crystal & functional & remark & result \\
\hline
LaYO3 (001)/t-HfO2 (100) & r2SCAN+rVV10 with HSE06 band edges & - & VBO (LaYO3 relative to HfO2) -0.05 eV; CBO (LaYO3 relative to HfO2) 0.00 eV \\
RbPrSe2 (0001)/CaF2 (111) & r2SCAN+rVV10 with HSE06 band edges & 4f levels left out & VBO (RbPrSe2 relative to CaF2) 7.31 eV; CBO (RbPrSe2 relative to CaF2) 0.33 eV \\
RbAu (110)/cubic SrZrO3 (110) & r2SCAN+rVV10 with HSE06 band edges & - & VBO (RbAu relative to SrZrO3) 2.98 eV; CBO (RbAu relative to SrZrO3) -1.69 eV \\
ZnSnP2 (101)/CuGaSe2 (101), lattice match 2 & r2SCAN+rVV10 with dielectric-dependent hybrid r2SCAN band edges & this method missed its lab check & VBO (ZnSnP2 relative to CuGaSe2) 0.18 eV; CBO (ZnSnP2 relative to CuGaSe2) 0.64 eV \\
CuInSe2 (110)/CuAlTe2 (110), lattice match 3 & HSE & this method missed its lab check & VBO (CuInSe2 relative to CuAlTe2) -0.16 eV; CBO (CuInSe2 relative to CuAlTe2) -1.53 eV \\
RbDyS2 (10-14)/BaSnO3 (110) & r2SCAN+rVV10 with HSE06 band edges & 4f levels left out & VBO (RbDyS2 relative to BaSnO3) 2.29 eV; CBO (RbDyS2 relative to BaSnO3) 2.85 eV \\
SiO2 (001) [I-42d]/Cu2WS4 (001) & r2SCAN+rVV10 with HSE06 band edges & - & VBO (SiO2 relative to Cu2WS4) -3.26 eV; CBO (SiO2 relative to Cu2WS4) 2.27 eV \\
CoCr2O4 (100)/NdOCl (001) & r2SCAN+rVV10 with HSE06 band edges & 4f levels left out & VBO (CoCr2O4 relative to NdOCl) 0.72 eV; CBO (CoCr2O4 relative to NdOCl) -1.37 eV \\
Ba2TiSi2O8 (100)/SrCaSi (100) & r2SCAN+rVV10 with HSE06 band edges & - & VBO (Ba2TiSi2O8 relative to SrCaSi) -4.96 eV; CBO (Ba2TiSi2O8 relative to SrCaSi) 0.06 eV \\
tetragonal GeO2 (110)/CdSiAs2 (101) & r2SCAN+rVV10 with HSE06 band edges & - & VBO (GeO2 relative to CdSiAs2) -3.18 eV; CBO (GeO2 relative to CdSiAs2) -0.88 eV \\